AuLuPd3 (#8) was studied in r²SCAN, where its atomic volume equals 17.0 Å3/atom. Within PBEsol, Co4Rh (001) (#139) (8.7 Å film) is found to have a total magnetic moment per atom of 1.52 μB/atom. Within PBEsol, a Zn substitutional on Cu in AsCuKNa (#11) (1 in 8) is found to have a computed largest E_g near the Fermi energy of 0.656 eV and a computed occupied-unoccupied gap of 0.000 eV. Within HSE06, a (11-20) film of PtAg3 (about 8 Å thick ({110} on the underlying cubic axes), with Au for the outermost Ag) is found to have an electron work function of 4.77 eV. RhW (101) (#123) (6.7 Å film) was studied in PET-OMAD-S (machine-learned potential), where its specific surface energy equals 2.67 J m⁻². The (110) surface of Sc4TiIr5 (P4/mmm) (6.5 Å film) was studied in PBEsol, where its N(E) within ~0.2 eV of E_F equals 0.672 states/eV per atom. FeMn3 (10-11) (#194) (11.5 Å film) was studied in MACE-MPA-0 (machine-learned potential), where its specific surface energy equals 3.09 J m⁻². Al6Co2Ni3Ru (#25) was studied in MACE-MPA-0 (machine-learned potential), where its atomic volume equals 12.2 Å3/atom. Within r²SCAN, AlPo2Tl (101) (#140) (8.1 Å film) is found to have a CBM depth below vacuum of 3.36 eV. Within SevenNet-l3i5 (machine-learned potential), neutral Li in an interstitial position in Cu2MgO4 (#74) (28-atom cell, from the pure elements) is found to have a formation enthalpy of -3.26 eV. Within r²SCAN, InSeTl (100) (#12) (10.8 Å film) is found to have a CBM depth below vacuum of 3.32 eV. An Ir substitutional on Ru (site 2 of 3) in Ca2O8Ru3 (#1) (1 in 6) was studied in SCAN (remark: doubtful), where its total spin magnetic moment of the cell equals 5.001 Bohr magnetons and its largest single-site spin moment (m_max) equals 1.503 Bohr magnetons. CSSeY4 (#74) was studied in PBEsol, where its N(E) within ~0.4 eV of E_F equals 0.560 states/eV per atom and its excess enthalpy over a mechanical mixture of Cmmm Y4CS2 and Cmmm Y4CSe2 equals 13.52 meV/atom. An As substitutional on Ge in CuAl2-type FeGe2 (1 in 16) was studied in LDA (remark: doubtful: it includes the strain energy of another functional's geometry), where its substitutional energy equals 0.10 eV. Within r²SCAN, Cd5STe4 (11-20) (#160) (9.0 Å film) is found to have a CBM depth below vacuum of 3.86 eV. OZn (001) (#62) (7.8 Å film) was studied in PET-OMAD-S (machine-learned potential), where its specific surface energy equals 0.53 J m⁻².